Computed values

Formula	Case	Functional	Remark	ε(+2/+1) − E<sub>VBM</sub>, Si<sub>0.75</sub>Ge<sub>0.25</sub> [eV]
O vacancy near the interface of SiO<sub>2</sub> on Si<sub>0.75</sub>Ge<sub>0.25</sub>(110) at the in-plane lattice constant of Si	2-coordinated site (all Si) in amorphous SiO<sub>2</sub>, 5.1 Å away from interface 1	HISS	one site in one model; a metastable level in HSE06; the carrier is trapped on other atoms nearby; its rebonding leaves an atom further out short of a bond; the defect moves or rebonds away from this site; not converged with the cell's size; the same calculation in HSE06 missed its lab check	0.13